Simulation summary

AgCu(0 0 1) surface [P2_1/m], 6.0-Å-thick slab / PET-OMat-S (machine-learned potential) / surface energy: 1.1 J/m2
Sc3Ga4Ge2(10-10) surface [P-62m], 11.9-Å-thick slab / HSE06 (remark: doubtful: it includes the strain energy of another functional's geometry) / surface energy: 0.9 J/m2
NiCu3Al(11-20) surface [R3m], 9.1-Å-thick slab / EAM (force field) / surface energy: 1.6 J/m2
La6PS5(0 1 0) surface [C2/m], 18.6-Å-thick slab / N12 (remark: doubtful: it includes the strain energy of another functional's geometry) / surface energy: 0.9 J/m2